Compound & Space group & Case & Method & Remark & Result \\
\hline
LiAlI4 & P-42c & - & DFT-LDA & - & mean atomic volume 36 Å³/atom \\
CsMnBi & P4/nmm & - & r2SCAN+rVV10, averaged at 300 K & - & mean hole effective mass m$_h$* 0.74 mₑ \\
Ca$_2$Tl$_5$N & P$\bar{3}$m1 & wavelength: 633, thickness: 10 & r2SCAN+rVV10 & - & minimum plasma energy over polarizations 0.19 eV; reflectance at 633 nm 69 %; −ε′/ε″ (633 nm) 0.81; color coordinate L* 85; CIELAB red–green component 1; b* -1 \\
Na$_3$Dy$_2$(BO$_3$)$_3$ & C2 & - & DFT (r2SCAN) & 4f moments left out & net spin moment 0.0 μ_B/atom \\